DFT results

Mg2SnO4 (130) [Cmc2_1]
functional: r²SCAN
surface energy: 1.18 J/m2

η′-Cu6Sn5 (11-1)
functional: r²SCAN
surface energy: 0.92 J/m2

Y4Pd3Al16 (203) [P4/mmm]
functional: GGA-PBEsol
surface energy: 1.42 J/m2

TaNbCu2Al2 (311) [Amm2]
functional: r²SCAN
surface energy: 2.30 J/m2

Zr5AlPb2 (110) [I4/mcm]
functional: r²SCAN
surface energy: 1.37 J/m2

Ni2NbGa [P63/mmc], (10-13) surface
functional: r²SCAN
surface energy: 2.37 J/m2

Ag2CuTaTe4 (110) [P-42m]
functional: r²SCAN
surface energy: 0.41 J/m2

ThRhCd2 (023) [Cmcm]
functional: r²SCAN
surface energy: 1.24 J/m2

Na3Pt7B2 [R-3m], (01-15) surface
functional: r²SCAN
surface energy: 1.28 J/m2

MnCu4In (11-23) [P6_3mc]
functional: r²SCAN
surface energy: 1.57 J/m2

ZnBeSe2 (100) [P-4m2]
functional: r²SCAN
surface energy: 0.47 J/m2

Bi3MgO6 (21-31) [R-3]
functional: r²SCAN
remark: perhaps lowered by a distortion
surface energy: 0.23 J/m2

ScPdSi (210) [Pnma]
functional: r²SCAN
surface energy: 1.57 J/m2

Nb13Pd3 [Amm2], (013) surface
functional: r²SCAN
surface energy: 2.32 J/m2

Sc2Cu5Ga3 (001) [Cmc2_1]
functional: r²SCAN
surface energy: 1.45 J/m2

PdSnSe (210) [P2_13]
functional: r²SCAN
surface energy: 0.74 J/m2

fresnoite (Ba2TiSi2O8), (100) surface plane
functional: r²SCAN
surface energy: 1.11 J/m2

Y2Ga [Pnma], (100) surface
functional: r²SCAN+rVV10
surface energy: 1.28 J/m2

Ra2CuO2Cl (0001) [R-3m]
functional: r²SCAN+U+rVV10
remark: may be polar
surface energy: 1.26 J/m2

NaZr3Te6 [P-3m1], (0001) surface
functional: r²SCAN
surface energy: 0.06 J/m2

CdSnGeAsP [P1], (102) surface
functional: r²SCAN
remark: may be polar
surface energy: 0.72 J/m2

SrCaPrSbO6 [P-1], (112) surface
functional: r²SCAN
surface energy: 1.20 J/m2

Cu2CdO4 [I41/a], (110) surface
functional: r²SCAN+U+rVV10
surface energy: 1.57 J/m2

PbBi6O12 (21-31) [R-3]
functional: r²SCAN
surface energy: 0.24 J/m2